DFT results

1. diffusion of the pair of substitutional Cu and a vacancy on Ru sites along the Σ5 (310)[001] symmetric tilt grain boundary in CsCl-type RuAl: r2SCAN (remark: not checked against measurements; may depend on the cell's width) segregation energy relative to the same defect in bulk RuAl (negative = favourable) -0.73 eV
2. diffusion of the interstitial B along the coincidence interface of RuAl(110) with Ti-terminated TiN(111), periodic interface cell with 13:21 surface cells, 11.3° between the lattices, TiN strain 1.7% × -1.2%: RPBE (remark: the same calculation in r2SCAN missed its lab check; an idealized interface) segregation energy relative to the same defect in bulk RuAl (negative = favourable) -0.99 eV